Task: estimate the transition-state theory on rev-vdW-DF2//r2SCAN+rVV10 result for the reaction NH3(g) → NH2* + H* (dissociative adsorption) at the two atoms of one dimer (bare Si and bare Si) on otherwise H-saturated 3C-SiC(001)-2×1 slab (cell cross-section 1.52 nm² parallel to the surface) (remark: r2SCAN+rVV10 missed its lab check on barriers).
Answer: log10 of the rate in s⁻¹ per unoccupied site for gas-phase reactant at 1 Torr crossing the barrier at 1600 °C 4.7, log10 of the rate constant in s⁻¹ from the adsorbed state at 1100 °C 10.3, log10 of the rate constant in s⁻¹ from the adsorbed state at 1350 °C 10.7 and log10 of the rate constant in s⁻¹ from the adsorbed state at 1600 °C 11.0

Q: What does B2GP-PLYP-D3(BJ)//ωB97X-D3(BJ) give for gaseous Co(CF3)(CO)4 (name: tetracarbonyl(trifluoromethyl)cobalt) (remark: not checked against measurements; the double hybrid and the other functionals disagree; spin-contaminated)?
A: The electron affinity (vertical) is -0.80 eV, the adiabatic EA is 0.10 eV and the anion vertical detachment energy is 1.57 eV.